Q: What does r²SCAN+rVV10 give for Ca$_5$ZnO$_6$ (calcium zinc oxide) (C2/m, monoclinic)?
A: The heat of formation is -2.96 eV atom⁻¹.